{"formula": "YScCS", "sg": "No. 160", "xc": "optB88-vdW", "average DOS within approximately ±0.2 eV of the Fermi level [states/eV per atom]": 0.049}
{"formula": "Pb5Si2C", "sg": "No. 156", "xc": "mBEEF", "volume per atom [Å³/atom]": 27.7}
{"formula": "GaAl3As3Sb", "sg": "Cm", "xc": "HSE06", "minimum distance from Al to its nearest neighbors [angstrom]": 2.460, "distance from aluminum to the furthest atom in its first coordination sphere [angstrom]": 2.644}
{"formula": "V3Ga", "sg": "No. 223", "case": "on the lattice of Nb3Ga", "xc": "AM05", "average DOS within approximately ±0.2 eV of the Fermi level [states/eV per atom]": 1.585, "spin polarisation near the Fermi level [%]": -37.37, "largest on-site spin moment [Bohr magnetons]": 0.528}
{"formula": "LiH3O2", "sg": "No. 12", "xc": "PBEsol+D3", "E_f [eV/atom]": -1.49, "measured": "formation enthalpy -188.77 kcal/mol (single crystal, 298 K)"}
{"formula": "NiAg5", "sg": "No. 65", "xc": "EAM (force field)", "remark": "without LO-TO splitting", "ω_max(Γ) [cm-1]": 186}
{"formula": "Cd3Pt4In", "sg": "No. 139", "xc": "PBEsol", "wavenumber of the lowest-lying optical phonon at the Brillouin zone centre (negative if imaginary) [cm-1]": 69.46}
{"formula": "In2GaAlSb2As2", "sg": "No. 1", "xc": "PBEsol", "E_f [eV/atom]": -0.18}
{"formula": "Ba2As", "sg": "No. 139", "xc": "PBEsol", "average DOS within approximately ±0.4 eV of the Fermi level [states/eV per atom]": 0.638}
{"formula": "CaZn2Ag2", "sg": "I4/mmm", "xc": "r²SCAN", "room-temperature resistivity [μΩ·cm]": 9.8}
{"formula": "Sn2Si", "sg": "P3m1", "xc": "HSE06", "remark": "doubtful: it includes the strain energy of another functional's geometry", "E_f [eV/atom]": 0.14}
{"formula": "InGa5Te3Se3", "sg": "No. 8", "case": "-2% uniaxial strain along [010]", "xc": "rVV10", "volume per atom [Å³/atom]": 29.1}
{"formula": "RbKSeS", "sg": "No. 156", "xc": "MACE-MPA-0 (machine-learned potential)", "bulk elastic modulus [GPa]": 15}
{"formula": "HfAg2", "sg": "No. 191", "xc": "PBEsol", "wavenumber of the lowest-lying optical phonon at the Brillouin zone centre (negative if imaginary) [cm-1]": 54.44, "ρph(300 K) in the ab plane [μΩ·cm]": 24.40, "phonon-limited resistivity along the c axis at 300 K [μΩ·cm]": 14.47, "EPC constant λ": 0.462, "electron mean free path (EMFP) at 300 K [nm]": 6.052}
{"formula": "MgAg2SiS4", "sg": "No. 121", "xc": "LDA", "theoretical bandgap energy [eV]": 1.31}
{"formula": "ZrTi2Te6", "sg": "P-31m", "xc": "LDA (VWN)", "average DOS within approximately ±0.2 eV of the Fermi level [states/eV per atom]": 0.508}